Simulation summary

ScNi₂B₂ (space group C2/c, monoclinic); PBEsol; mean atomic volume 10.8 Å³/atom
In2MnZnF6 (space group Fm-3m), -2% biaxial strain in the (110) plane; r²SCAN (remark: without LO-TO splitting); highest phonon wavenumber at q = 0 (without LO–TO splitting) 487 1/cm
In₄GaP₃Sb₂ (space group R3m, rhombohedral), at a pressure of 8 GPa; MACE-MPA-0 (machine-learned potential) (remark: without LO-TO splitting); highest phonon wavenumber at q = 0 (without LO–TO splitting) 360 1/cm
V₂Cr₃ (space group I4/mmm, tetragonal); HSE06; calculated Eg 0.00 eV
Ba3Fe2PbS9 (space group P-3m1); r2SCAN-L (remark: doubtful: it includes the strain energy of another functional's geometry); formation energy from the elements -1.03 eV atom⁻¹
Y₃CuZn₂Al₃ (space group P6̄2m, hexagonal); HSE06; calculated Eg 0.00 eV
rhombohedral BiAlO3 (space group R3c); HSE06; mean atomic volume 11.1 Å³/atom
ZrTa₅Al₃C₃ (space group Cm, monoclinic); r²SCAN; mean atomic volume 14.7 Å³/atom